Calculated properties

When the band of the Hf-F stretch of F bonded to three Hf (mixed with the skeletal bend at Hf bonded to four F and three O; skeletal bend at Hf bonded to five F and three O; 3 modes per cell) on fluorinated monoclinic HfO2(-111), with 18.3 F per nm² (computational cell 1.3 nm² in area) is calculated with r2SCAN+rVV10 (remark: such values missed their lab check in r2SCAN+rVV10; less sure, as it couples to atoms that were held), the intensity-weighted centroid of the harmonic frequencies is 357 1/cm.

When the band of the C-O stretch of O bonded to C and two Mo (the higher in wavenumber of 2 such; one mode per cell) at the reacting site after the step W(CO)6 → W(CO)5* + CO* on clean Mo(110) (computational cell 1.1 nm² in area) is calculated with r2SCAN+rVV10 (remark: such values missed their lab check in r2SCAN+rVV10; the product may have lower forms), the harm. freq. is 1371 1/cm.

When the band of the rock of CH3 bonded to N (the 4th highest in wavenumber of 4 such; 5 modes per cell) at the reacting site after the step N-H* + Hf(NMe2)4 → N-Hf(NMe2)3* + HNMe2 on amorphous Si3N4 at surface coverages of 4.3 nm⁻² for NH2 and 4.3 nm⁻² for NH (computational cell 1.2 nm² in area) is calculated with DFT (PBEsol) (remark: such values missed their lab check in r2SCAN+rVV10; one small patch, and a learned potential made the glass; the product may have lower forms), the intensity-weighted centroid of the harmonic frequencies is 1042 1/cm.

We ran DFT (PBEsol) on the band of the Si-O stretch of O bonded to In and Si (one mode per cell) at the reacting site after the step In-O-H* + HfCl4 → In-O-HfCl3* + HCl (earlier: InMe3 binds at O-H and loses Me as CH4, then H2O replaces the grafted group's Me with OH, releasing CH4 (twice)) on α-cristobalite SiO2(101) with 4.9 single silanols per nm² (1.6 nm² cell) (remark: such values missed their lab check in r2SCAN+rVV10; another conformer than in r2SCAN+rVV10; the product may have lower forms) and found that its harm. freq. is 1039 1/cm.

We ran r2SCAN meta-GGA on B on Ga's site next to O on N's site in wurtzite GaN in P63mc (charge +1, Cs symmetry, local vibrational mode: the 9th highest of 10, in a phonon gap) (remark: its lab check passed, but had no case like this) and found that its harm. freq. is 414 1/cm and its ω_harm (defect B: ¹¹B → ¹⁰B) is 418 1/cm.

When the band of the rock of CH3 bonded to Si (mixed with the rock of CH3 bonded to Si and W; the lower in wavenumber of 2 such; one mode per cell) at the reacting site after the step SiMe3(NMe2) → SiMe3* + NMe2* on clean W(110) (computational cell 1.1 nm² in area) is calculated with rev-vdW-DF2 (remark: such values missed their lab check in r2SCAN+rVV10; the product may have lower forms), the harm. freq. is 709 1/cm.

When Be incorporated on the Al sublattice adjacent to C incorporated on the N sublattice in wurtzite AlN (charge +4, C1 symmetry, local vibrational mode: the 3rd highest of 3) is calculated with r2SCAN meta-GGA (remark: less sure, as it changed much in a smaller cell), the harm. freq. is 984 1/cm and the vibrational frequency in the harmonic approximation with the defect's C labelled as ¹³C rather than ¹²C is 981 1/cm.

We ran DFT (PBEsol) on the band of the Al-O stretch of O bonded to Al and three Zn (mixed with the motion of the slab's own bonds; one mode per cell) at the reacting site before the step AlMe2* → AlMe* + Me* (earlier: AlMe3 monomer dissociates at its bond to Me) on amorphous InGaZnO4 with no adsorbates (computational cell 1.2 nm² in area) (remark: such values missed their lab check in r2SCAN+rVV10; one small patch, and a learned potential made the glass) and found that its harm. freq. is 656 1/cm.